Computed values

La2PtCu2 (C2/m); DFT-r2SCAN; hyperbolic bandwidth: 0.00 eV; interband ε2 averaged over 800–2500 nm: 42
Sc5Mg4Cu (P4/mmm); DFT-r2SCAN; hyperbolic bandwidth: 0.00 eV; interband ε2 averaged over 800–2500 nm: 29
Ca2AgSn (P4/mmm); DFT-r2SCAN; hyperbolic bandwidth: 0.14 eV; interband ε2 averaged over 800–2500 nm: 30
Sc2RuPdGa4 (Amm2); DFT-r2SCAN; hyperbolic bandwidth: 0.00 eV; interband ε2 averaged over 800–2500 nm: 35
V3PN (Cmcm); DFT-r2SCAN; hyperbolic bandwidth: 0.00 eV; interband ε2 averaged over 800–2500 nm: 58
Pt7ZnSi2 (I4/mmm); DFT-r2SCAN; hyperbolic bandwidth: 0.00 eV; interband ε2 averaged over 800–2500 nm: 51
V2PdC (R-3m); DFT-r2SCAN; hyperbolic bandwidth: 0.00 eV; interband ε2 averaged over 800–2500 nm: 42
Fe3Cu (Cmmm); DFT-r2SCAN; hyperbolic bandwidth: 0.00 eV; interband ε2 averaged over 800–2500 nm: 29
Sr2CaAg3Sn4 (P-4m2); DFT-r2SCAN; hyperbolic bandwidth: 0.35 eV; interband ε2 averaged over 800–2500 nm: 21
Y2Pt4CuGe3 (P-4m2); DFT-r2SCAN; hyperbolic bandwidth: 0.00 eV; interband ε2 averaged over 800–2500 nm: 32
SrLa4Pd4 (I4/m); DFT-r2SCAN; hyperbolic bandwidth: 0.00 eV; interband ε2 averaged over 800–2500 nm: 33
SrMg9Zn3 (C2/m); DFT-r2SCAN; hyperbolic bandwidth: 0.00 eV; interband ε2 averaged over 800–2500 nm: 63